Simulation summary

Crystal; Symmetry; Theory; Result
C₆H₆N₄; P2₁/c; r2SCAN+rVV10; "electron mass (along b) 2.0 m_e; electron mass (at 7° from the normal to the ab plane) 2.1 m_e; electron mass (at 7° from a) 5.6 m_e"
CsSn₂As₃O₁₂; R-3c; r2SCAN; "electron mass (in the ab plane) 0.36 m_e; electron mass (along c) 0.34 m_e"
Zn3PI3; Pm; r2SCAN+rVV10; "electron mass (at 4° from a) 0.26 m_e; electron mass (across that direction) 0.19 m_e"
C₁₂H₁₆N₂; P2₁/c; r2SCAN+rVV10; "electron mass (at 5° from c) 8.0 m_e; electron mass (along b) 12 m_e"
Ru₂CoSr₃O₉; P-3m1; r2SCAN+U; electron mass (in the ab plane) 3.0 m_e
AlAgRb₂Sb₂; Ibam; r2SCAN+rVV10; "electron mass (along c) 0.15 m_e; electron mass (along a) 0.21 m_e; electron mass (along b) 5.5 m_e"
RhAlCdS₄; P4₁22; r2SCAN; "electron mass (in the ab plane) 0.66 m_e; electron mass (along c) 6.5 m_e"
SnAg₂BaSe₂S₂; C2; r2SCAN+rVV10; "electron mass (at 3° from c) 0.21 m_e; electron mass (along b) 0.31 m_e; electron mass (at 3° from the normal to the bc plane) 0.46 m_e"